Computed values

PBE0 predicts that tetragonal Ca1 Pb2 Te3 in I4/mmm has a calculated minimum direct band gap of 2.214 eV. DFT (r2SCAN) gives triclinic Hg1 Te3 Zn2 in P1 a calculated minimum direct band gap of 0.648 eV. SCAN gives monoclinic Al3 B1 In1 N5 in Cm a calculated minimum direct band gap of 2.680 eV. hybrid DFT (HSE06) predicts that trigonal F6 Ga1 Sn1 Tl1 in P3 has a calculated minimum direct band gap of 5.493 eV.